Computed values

NaMnCr₃S₆ (space group #5)
functional: HSE06 hybrid DFT
volume: 18 Å³/atom